gamma-MoC, under biaxial strain of +3% in the (10-10) plane by DFT-HSE06 -> density of states within about 0.2 eV of the Fermi level 0.157 states/eV per atom, mean Fermi velocity 5.936 10⁵ m/s, energy relative to the unstrained cell 45.36 meV/atom, mean in-plane stress, positive in tension 23.55 GPa
V3Cu2 (I4/mmm), at 9 GPa by r²SCAN+D3(BJ) -> density of states within about 0.2 eV of the Fermi level 0.657 states/eV per atom
CaLiSb (calcium lithium antimonide) (I4/mmm) by DFT-PBEsol -> density of states within about 0.2 eV of the Fermi level 0.277 states/eV per atom, shear modulus (Hill average) 21.65 GPa, Young's modulus (Hill average) 54.25 GPa, elastic constant C11 69.09 GPa, elastic constant C12 31.99 GPa, elastic constant C13 12.40 GPa
SrLaCu2Sb2 (strontium lanthanum copper antimonide) (P-3m1) by DFT-HSE06 -> density of states within about 0.2 eV of the Fermi level 0.317 states/eV per atom
TaMo2Si6 (tantalum molybdenum silicide) (C222) by TPSS -> density of states within about 0.2 eV of the Fermi level 0.280 states/eV per atom
Ta-Mo-Ir-Al compound Ta2Mo3IrAl2 (P4mm) by HISS -> density of states within about 0.2 eV of the Fermi level 0.458 states/eV per atom
V-Fe-Pd compound V2FePd5 (I4/mmm) by HSEsol (remark: doubtful: the run may have ended in a false, metastable or unconverged electronic or spin state) -> density of states within about 0.2 eV of the Fermi level 0.501 states/eV per atom, spin polarisation near the Fermi level -10.87 %
Al3B2P3Sb2 (R3m), fixed Al3B2P3As2 cell by DFT-r2SCAN -> density of states within about 0.2 eV of the Fermi level 0.134 states/eV per atom